[r2SCAN+rVV10] P63/mmc Dy(10-10) on F-43m ZnSe(110), fit 2: shortest interfacial contact distance = 2.70 Å, interfacial dipole = -1.04 eV
[r2SCAN+rVV10] tetragonal MnAl (001)/monoclinic Al2O3 (100) interface (remark: this method failed a lab check: work of separation): ideal work of separation (W_sep) = 1.13 J/m²
[r2SCAN+rVV10] interface between Sb (0001) and N-terminated MoN (11−20) (δ-MoN type): separation work = 0.380 J/m², work of adhesion (capped at twice the metal surface energy) = 0.383 J/m², Young contact angle θY = 74.0 degrees, interface distance d_int = 2.26 Å
[r2SCAN+rVV10] R-3m KPrTe2(0001) on F-43m GaAs(111)B, fit 2: ideal work of separation (W_sep) = 0.641 J/m², shortest interfacial contact distance = 2.69 Å, interfacial dipole = -3.23 eV
[r2SCAN+rVV10] bcc Ra (100)/X1-La2SiO5 (100) interface (remark: this method failed a lab check: work of separation): ideal work of separation (W_sep) = 0.845 J/m²
[HSE06 + spin-orbit coupling] Al0.9375Ga0.0625As0.3125P0.25Sb0.4375/Ge on Cd0.625Mg0.375S(110) (remark: this method failed a lab check: barrier for electrons): band offset CBM(Ge) − CBM(Al0.9375Ga0.0625As0.3125P0.25Sb0.4375) = -0.326 eV
[r2SCAN+rVV10] Pb(111) on SnO2-ended BaSnO3(001) (cubic perovskite structure) (remark: this method failed a lab check: a work of adhesion's change between two substrates): separation work = 0.860 J/m², work of adhesion (capped at twice the metal surface energy) = 0.856 J/m², Young contact angle θY = 32.9 degrees
[r2SCAN+rVV10 with HSE06 band edges] CsCl-type ThTe (100) contact on orthorhombic SrBi2Ta2O9 (100) (remark: this method failed a lab check: a barrier's change between two metals on one substrate): n-type Schottky barrier height = 0.508 eV, p-type Schottky barrier height = 3.23 eV
[r2SCAN+rVV10 with HSE06 band edges] bcc Ta (110) contact on tetragonal Sr2TiO4 (001) (remark: this method failed a lab check: a barrier's change between two metals on one substrate): n-type Schottky barrier height = -0.0920 eV, p-type Schottky barrier height = 3.63 eV
[DFT-r2SCAN] Sc2AlSi2 (P4/mbm), (100) surface: surface energy = 1.40 J/m²
[r2SCAN+rVV10 with HSE06 band edges] GaSe (0001) (P63/mmc)/tetragonal ZnSiAs2 (110) heterojunction: band offset VBM(GaSe) − VBM(ZnSiAs2) = -0.121 eV, band offset CBM(GaSe) − CBM(ZnSiAs2) = -0.0210 eV
[r2SCAN+rVV10 with HSE06 band edges] fcc Al (100) contact on tetragonal Ba2SnO4 (001) (remark: this method failed a lab check: a barrier's change between two metals on one substrate): n-type Schottky barrier height = 0.969 eV, p-type Schottky barrier height = 3.45 eV